Computed values

compound  system  method  remark  result
α-GaN  In–Cd defect pair (In_Ga–Cd_Ga), charge 0, spin 1/2, about Cs symmetry, nucleus: N with 2 Ga at 1.89 Å, 1 In at 2.11 Å and 1 Cd at 2.14 Å, 3.39 Å from the atom with the most spin  r2SCAN on HSE06 geometries  in a test radical the isotropic part was over 25% off the all-electron value  a_iso(¹⁴N) 10.1 MHz; ¹⁴N dipolar HFCC A_dip (A∥ = A_iso + 2A_dip) 7.43 MHz
wurtzite AlN  Y–Be defect pair (Y_Al–Be_Al), charge 0, spin 1/2, about C1 symmetry, nucleus: N with 1 Be at 1.83 Å, 2 Al at 1.92 to 1.94 Å and 1 Y at 2.19 Å, with the most spin  DD-PBE0 on HSE06 geometries  -  a_iso(¹⁴N) 33.4 MHz; ¹⁴N dipolar HFCC A_dip (A∥ = A_iso + 2A_dip) 32.5 MHz; quadrupolar coupling constant CQ for nitrogen-14 4.67 MHz; spin density integrated over the atom's Voronoi cell 0.683 electrons